Calculated properties

According to the DFT code (rVV10), ATO-type SiO2 containing 12 bridging CH2 groups has a bulk modulus K of 36.8 GPa, an ε(0) of 4.01 and a host–guest binding energy for H2O of 36.3 kJ mol⁻¹.